DFT results

Crystal & Space group & Case & Method & Remark & Result \\
\hline
rhombohedral ordered NiTe$_{0.5}$Se$_{1.5}$ & R$\bar{3}$m, no. 166 & - & r²SCAN+rVV10 & - & atomic volume 20.3 A^3/atom \\
NbMo$_{4}$ & - & film, in (010) orientation,, ~9 Å thick ({110} of the parent cubic lattice), outermost Mo replaced by W & DFT (PBEsol) & - & mean nearest-neighbour distance 2.682 Å; height difference Δz between the highest and lowest atoms 6.861 Å; separation between a replacement atom and the closest atom in the rest of the thin film 2.651 Å \\
monoclinic La$_{5}$YSb$_{6}$ & C2/m, no. 12 & (010) surface plane, film thickness 6.8 Å & DFT (PBEsol) & doubtful & electronic DOS in a window of about ±0.2 eV centered on the Fermi energy 0.525 states/eV per atom \\
211 MAX phase Nb$_{2}$AlC & - & Bi replacing Nb (Bi$_{Nb}$), substituted fraction x = 1/16 & optB88-vdW & - & electronic DOS in a window of about ±0.4 eV centered on the Fermi energy 0.414 states/eV per atom \\
K2CuO2 & - & (110) film, about 11 Å thick (on the ordered crystal's own axes), with Co for the outermost Cu & DFT (r2SCAN) & - & magnetic moment per atom 0.40 Bohr magnetons per atom \\
tetragonal MgPd$_{8}$ & I4/mmm, no. 139 & (100) surface plane, film thickness 8.3 Å & DFT (r2SCAN) & - & electronic DOS in a window of about ±0.2 eV centered on the Fermi energy 1.352 states/eV per atom \\
tetragonal CaCo$_{2}$Si$_{2}$ & I4/mmm, no. 139 & (100) surface plane, film thickness 7.7 Å & DFT (r2SCAN) & - & γ$_{surf}$ 1.98 J m⁻² \\
Sc10Sb5As3Se2 & Pm & - & BEEF-vdW & doubtful: it includes the strain energy of another functional's geometry & ΔE$_{f}$ -1.15 eV atom⁻¹ \\
RuFeP4 & P2/m & neutral Fe vacancy, 24-atom cell, from the pure elements & DFT (r2SCAN) & - & formation energy 3.79 eV \\
kaliochalcite (KH$_{3}$Cu$_{2}$S$_{2}$O$_{10}$) & - & neutral S self-interstitial (S$_{i}$), 36-site supercell & r²SCAN+D4 & - & M$_{tot}$ per cell 4 Bohr magnetons; largest atomic spin magnetic moment 0.727 Bohr magnetons \\
Sr2NiCuAs2 & P-6m2 & neutral Cu-on-As antisite (next to 3 Ni), 24-atom cell & MS2 & doubtful & electronic DOS in a window of about ±0.4 eV centered on the Fermi energy 0.380 states/eV per atom \\
rhombohedral Zr$_{4}$V$_{3}$Fe$_{3}$W$_{2}$ & R$\bar{3}$m, no. 166 & - & DFT (PBEsol) & - & atomic volume 15.6 A^3/atom \\
monoclinic Sr$_{8}$RhAu$_{2}$ & C2/m, no. 12 & Cu replacing Au (Cu$_{Au}$), substituted fraction x = 1/6 & DFT (r2SCAN) & - & lattice parameter a 13.41 Å; lattice parameter b 9.647 Å; unit-cell parameter c 7.355 Å; average nearest-neighbor distance at the 7-coordinate dopant site 3.254 Å; change in average atomic volume -0.148 % \\
trigonal CsCaSbCl$_{6}$ & P312, no. 149 & - & MACE-MPA-0 (machine-learned potential) & without LO-TO splitting & top zone-centre optical mode 257 cm⁻¹ \\
triclinic scandium(III) telluride & P$\bar{1}$, no. 2 & neutral missing Te atom (v$_{Te}$) (site 1 of 6), 40-site supercell & DFT (r2SCAN) & - & average outward displacement of the defect's nearest neighbors 0.175 Å; maximum host-atom displacement 0.255 Å \\
Ba3FeSb2O6 & P-3m1 & (10-10) surface, 10.0 Å film & DFT (PBEsol) & not the ground state & γ$_{surf}$ 0.55 J m⁻² \\
rhombohedral Zn$_{7}$S$_{2}$Te$_{5}$ & R3m, no. 160 & - & BEEF-vdW & - & theoretical largest gap near E$_{F}$ 0.410 eV; theoretical HOMO-LUMO energy gap ΔE$_{HL}$ 0.410 eV \\
tetragonal YSc$_{6}$Se$_{8}$ & I4/mmm, no. 139 & Cl replacing Se (Cl$_{Se}$) (6-fold site), substituted fraction x = 1/16 & DFT (r2SCAN) & - & electronic DOS in a window of about ±0.4 eV centered on the Fermi energy 0.429 states/eV per atom \\
orthorhombic Sr$_{2}$Pd$_{2}$Ga & Fdd2, no. 43 & (100) surface plane, film thickness 5.1 Å & SG4 & - & work function φ 2.68 eV \\
chalcopyrite CuBSe$_{2}$ & - & Ru replacing Cu (Ru$_{Cu}$), substituted fraction x = 1/8 & DFT (LDA) & doubtful & M$_{tot}$ per cell 0.325 Bohr magnetons; largest atomic spin magnetic moment 0.215 Bohr magnetons \\
orthorhombic Zr$_{3}$Ti$_{2}$NbSn$_{2}$Pb & Amm2, no. 38 & - & LAK & doubtful: it includes the strain energy of another functional's geometry & ΔE$_{f}$ -0.24 eV atom⁻¹ \\
cubic Sc$_{2}$IrAl & Fm$\bar{3}$m, no. 225 & neutral missing Sc atom (v$_{Sc}$), 32-site supercell & DFT (r2SCAN) & - & average outward displacement of the defect's nearest neighbors -0.573 Å; maximum host-atom displacement 1.051 Å \\
orthorhombic Hf$_{2}$WTiO$_{8}$ & Imm2, no. 44 & (010) surface plane, film thickness 10.1 Å & DFT (PBEsol) & - & electronic DOS in a window of about ±0.2 eV centered on the Fermi energy 0.372 states/eV per atom; DOS spin polarization near E$_{F}$ 19.87 %; largest atomic spin magnetic moment 0.392 Bohr magnetons \\
ZnCd3Ga2N2O4 & P1 & - & rMS-RPBEl & doubtful: it includes the strain energy of another functional's geometry & mixing energy relative to Zn$_{2}$GaNO$_{2}$ and Cd$_{2}$GaNO$_{2}$ in the Cmc21 structure 8.356 meV atom⁻¹ \\
orthorhombic HfTi$_{2}$B$_{4}$ & Immm, no. 71 & - & r²SCAN+SOC & - & electronic DOS in a window of about ±0.4 eV centered on the Fermi energy 0.332 states/eV per atom \\
ZrNbCN & P4mm & - & SevenNet-l3i5 (machine-learned potential) & - & B$_{0}$ 251 GPa \\
La6CuSe5 & C2/m & neutral La vacancy (site 2 of 2), 36-atom cell, from the pure elements & SevenNet-l3i5 (machine-learned potential) & - & formation energy 2.08 eV \\
tetragonal In$_{3}$SbSe$_{2}$ & I4/mmm, no. 139 & - & DFT (r2SCAN) & doubtful & electronic DOS in a window of about ±0.4 eV centered on the Fermi energy 0.274 states/eV per atom \\
monoclinic YScTe$_{3}$ & P2$_{1}$/m, no. 11 & - & DFT (r2SCAN) & - & ΔE$_{f}$ -1.55 eV atom⁻¹ \\
orthorhombic calcium hafnate & Cmcm, no. 63 & Na replacing Ca (Na$_{Ca}$) (4-fold site), substituted fraction x = 1/8 & DFT (r2SCAN) & - & lattice parameter a 7.956 Å; lattice parameter b 8.019 Å; unit-cell parameter c 8.053 Å; average nearest-neighbor distance at the 4-coordinate dopant site 2.390 Å; change in average atomic volume -0.149 % \\
trigonal vanadium(II) bromide & P$\bar{3}$m1, no. 164 & neutral He in an interstitial position (He$_{i}$), 27-site supercell & HSE06+D3(BJ) & not the ground state & theoretical largest gap near E$_{F}$ 3.812 eV; theoretical HOMO-LUMO energy gap ΔE$_{HL}$ 3.812 eV; M$_{tot}$ per cell 27 Bohr magnetons; largest atomic spin magnetic moment 2.736 Bohr magnetons \\
tetragonal Hf$_{3}$Zn$_{2}$ & P4/mmm, no. 123 & (101) surface plane, film thickness 12.7 Å & PET-MAD-S 1.6 (machine-learned potential) & - & γ$_{surf}$ 2.01 J m⁻² \\